PBE predicts that InGa$_{3}$Al$_{2}$N$_{6}$ (Cm, #8) (-1% biaxial strain in the (001) plane) has a cell length a of 11.85 angstrom, a cell parameter along the b axis of 3.207 angstrom, a lattice constant c of 7.766 angstrom, a theoretical density of 5.380 g/cm3, an average nearest-neighbor distance of 1.935 angstrom and a min. Ga–1NN distance of 1.925 angstrom. PBE gives Mg$_{3}$B$_{5}$C (Amm2, #38) a cell length a of 3.519 angstrom, a cell parameter along the b axis of 3.007 angstrom, a lattice constant c of 15.69 angstrom, a theoretical density of 2.780 g/cm3 and an average nearest-neighbor distance of 1.962 angstrom.